NaScTe2 (R-3m)
functional: PBE
formation energy: -1.20 eV/atom

Fe1 K2 Na1 O2 (Ibam, orthorhombic)
functional: r2SCAN
formation energy: -1.12 eV/atom

ZrRh2Si2 (I4/mmm)
functional: r2SCAN
formation energy: -1.05 eV/atom

As2 Au3 Na1 Rb2 (P2$_{1}$/m, monoclinic)
functional: r²SCAN+rVV10
formation energy: -0.49 eV/atom

B2 Ga1 Nb2 (P4/mbm, tetragonal)
functional: r2SCAN
formation energy: -0.45 eV/atom

As3 Co2 Na1 O10 (P-1, triclinic)
functional: r²SCAN+U
formation energy: -1.53 eV/atom

ordered Se$_{4}$I$_{0.5}$Br$_{0.5}$ (P1, triclinic)
functional: optB86b-vdW
formation energy: 0.00 eV/atom

KNi3P2 (P-3m1)
functional: r2SCAN
formation energy: -0.51 eV/atom